DFT results

Within r²SCAN, a freestanding 4.1 nm thick membrane with (001) surface orientation, made of TaAs (I4<sub>1</sub>md, tetragonal) (28-atomic-layer slab, asymmetrically terminated, topmost layer Ta) (remark: the relaxation wasn't fully converged; magnetic here, unlike the bulk, perhaps spuriously; its moments are unsure) is found to have a N(E<sub>F</sub>) of 0.184 states/(eV atom).

Within RPBE on rescaled r²SCAN geometries, a freestanding 1.13 nm thick membrane with (101) surface orientation, made of W<sub>2</sub>N (I4<sub>1</sub>/amd, tetragonal) (18-atomic-layer slab, W-terminated on both sides, each cut 0.94 Å above the next N/W layer) (remark: functionals differ widely on its moments) is found to have a N(E<sub>F</sub>) of 0.564 states/(eV atom).

Within RPBE on rescaled r²SCAN geometries, a freestanding 2.97 nm thick membrane with (111) surface orientation, made of TaC (Fm-3m, cubic) (atomic layers: 23, termination: Ta on both faces) is found to have a N(E<sub>F</sub>) of 0.364 states/(eV atom).

Within GGA-PBEsol, cobalt atoms randomly occupying ruthenium lattice sites in Ru (P6<sub>3</sub>/mmc, hexagonal) (3.1 per 100 host sites, ferromagnetic initial configuration) is found to have a N(E<sub>F</sub>) of 0.92 states/(eV atom).

Within GGA-PBEsol, bromine atoms randomly occupying rhodium lattice sites in Rh (Fm-3m, cubic) (5.8 defects per 100 lattice sites) is found to have a N(E<sub>F</sub>) of 1.3 states/(eV atom).

A free-standing 0.22 nm thick (0001) film of TaSi2 (P6222) (1 atomic layer) was studied in RPBE on rescaled r²SCAN geometries (remark: the relaxation wasn't fully converged), where its N(E<sub>F</sub>) equals 1.23 states/(eV atom).

Within r²SCAN, a free-standing 0.6 nm diameter [100] nanowire of ScAl (Pm-3m) (5 atoms per repeat, as Al3Sc2) (remark: magnetic here, unlike the bulk, perhaps spuriously; functionals differ widely on its moments; another spin state competes) is found to have a N(E<sub>F</sub>) of 0.265 states/(eV atom).

A free-standing [001] nanowire (d = 0.49 nm) of Ta<sub>2</sub>Si (I4/mcm, tetragonal) (6 atoms per unit cell, composition Ta<sub>4</sub>Si<sub>2</sub>) was studied in PBEsol + non-self-consistent spin-orbit coupling on rescaled r²SCAN geometries (remark: run without spin, though it may be magnetic), where its N(E<sub>F</sub>) equals 0.912 states/(eV atom).

Randomly placed Ag atoms on W sites in W (Im-3m) (3.0 per 100 lattice sites) was studied in LDA on PBEsol geometries, where its N(E<sub>F</sub>) equals 0.49 states/(eV atom).

A free-standing 2.2 nm thick (0001) film of NbSi2 (P6222) (10 atomic layers) was studied in PBEsol + non-self-consistent spin-orbit coupling on rescaled r²SCAN geometries, where its N(E<sub>F</sub>) equals 0.551 states/(eV atom).

Randomly located silicon vacancy defects (V_Si) in Ni<sub>3</sub>Si (Pm-3m, cubic) (defect concentration 23% on the Si sublattice, 5.8 per 100 sites overall, FM starting configuration) was studied in LDA on PBEsol geometries, where its N(E<sub>F</sub>) equals 1.2 states/(eV atom).

A free-standing [110] nanowire (d = 0.65 nm) of Pt<sub>2</sub>Si (I4/mmm, tetragonal) (12 atoms per unit cell, composition Pt<sub>8</sub>Si<sub>4</sub>) was studied in r²SCAN (remark: partly reconstructed from the ideal cut), where its electronic DOS per atom at the Fermi energy (smearing applied, Fermi energy in the bandgap) equals 0.231 states/(eV atom).

A free-standing [0001] nanowire (d = 1.09 nm) of Al<sub>3</sub>Cu<sub>2</sub> (P-3m1, trigonal) (32 atoms per unit cell, composition Al<sub>19</sub>Cu<sub>13</sub>) was studied in RPBE on rescaled r²SCAN geometries, where its N(E<sub>F</sub>) equals 0.408 states/(eV atom).

Ruthenium atoms randomly occupying molybdenum lattice sites in Mo (Im-3m, cubic) (6.0 defects per 100 lattice sites) was studied in LDA on PBEsol geometries, where its N(E<sub>F</sub>) equals 0.77 states/(eV atom).

Randomly placed Ni atoms on Al sites in Ni3Al (Pm-3m) (2.9 per 100 lattice sites, or 12% of the Al sites, begun with parallel moments) was studied in LDA on PBEsol geometries (remark: any ferromagnetism of this host is weak, and may not be real), where its N(E<sub>F</sub>) equals 1.2 states/(eV atom).

Within LDA on PBEsol geometries, O atoms randomly occupying interstitial sites in AlCo (Pm-3m, cubic) (2.8 per 100 host sites, ferromagnetic initial configuration) (remark: the interstitials may not be on their most stable site) is found to have a N(E<sub>F</sub>) of 0.40 states/(eV atom).

Within r²SCAN, a free-standing [100] nanowire (d = 0.59 nm) of AlOs (Pm-3m, cubic) (6 atoms per unit cell, composition Al<sub>3</sub>Os<sub>3</sub>) (remark: magnetic here, unlike the bulk, perhaps spuriously; its moments gain little, and may vanish with more k-points) is found to have a N(E<sub>F</sub>) of 0.651 states/(eV atom).

Within r²SCAN on PBEsol geometries, magnesium atoms randomly occupying aluminum lattice sites in Al<sub>2</sub>Cu (I4/mcm, tetragonal) (defect-to-lattice-site ratio 6.2:100, corresponding to 9% of the aluminum positions) is found to have a N(E<sub>F</sub>) of 0.33 states/(eV atom).

Tin atoms randomly occupying aluminum lattice sites in Al (Fm-3m, cubic) (12.0 defects per 100 lattice sites) was studied in r²SCAN on PBEsol geometries, where its N(E<sub>F</sub>) equals 0.40 states/(eV atom).

A freestanding 1.3 nm thick membrane with (0001) surface orientation, made of TaN (P-6m2, hexagonal) (9 atomic layers, Ta-terminated on both sides, ordered H adlayer of 6.7 atoms/nm² on the top surface) was studied in PBEsol on rescaled r²SCAN geometries (remark: a slightly lower magnetic state may exist), where its electronic density of states D(E<sub>F</sub>) per atom of the conducting material equals 0.222 states/(eV atom).

Within r²SCAN, a freestanding 1.09 nm thick membrane with (112) surface orientation, made of NbP (I4<sub>1</sub>md, tetragonal) (non-symmetric slab, 10 layers of atoms, niobium-terminated upper face decorated with ordered fluorine adatoms at an areal density of 3.4 nm⁻²) (remark: magnetic here, unlike the bulk, perhaps spuriously; functionals differ widely on its moments) is found to have an electronic density of states D(E<sub>F</sub>) per atom of the conducting material of 0.439 states/(eV atom).

A free-standing [100] nanowire (d = 0.61 nm) of Ru<sub>2</sub>Si (Pnma, orthorhombic) (12 atoms per unit cell, composition Ru<sub>8</sub>Si<sub>4</sub>) was studied in PBEsol on rescaled r²SCAN geometries (remark: functionals differ widely on its moments), where its N(E<sub>F</sub>) equals 1.93 states/(eV atom).

Within GGA-PBEsol, randomly placed Si vacancies in CoSi2 (Fm-3m) (12.1 per 100 lattice sites, or 18% of the Si sites, begun with parallel moments) (remark: the lattice partly rebuilt itself on relaxing; a cell changed shape, which a film might not allow; not fully relaxed) is found to have a N(E<sub>F</sub>) of 0.38 states/(eV atom).

Within r²SCAN, a free-standing 0.74 nm thick (100) film of Ni2Si (Pnma) (18 atomic layers, both faces Ni-terminated and cut 0.63 Å above the next Ni layer) is found to have a N(E<sub>F</sub>) of 0.586 states/(eV atom).